DFT results

crystal, case, method, remark, C_Q(¹⁷O) [MHz]
amorphous 1:3:6 indium-gallium-zinc oxide, "O atom (bonded to 2 Ga and 1 Zn; 3.93 Å from the defect) at an O vacancy holding one H (charge +1; as H on metal; the missing O was bonded to 2 Ga and 1 Zn; nearest metals Ga at 1.8 Å, Zn at 2.3 Å, Ga at 2.3 Å, Zn at 3.1 Å and Ga at 3.1 Å)", LAK on r2SCAN geometries, such values missed their lab check; a learned potential made the glass, 5.30